DFT-PBEsol run on Rh adatom on W(211) finished: minimum adatom–W distance in the ground-state adsorption geometry = 2.47 Å, elevation above the unadsorbed surface's outermost atom at the energetically lowest site = 1.14 Å, Bader charge q in the most favorable site = -0.66 e, abs(μ_spin) on the adatom (Hirshfeld, lowest site) = 0.00 μB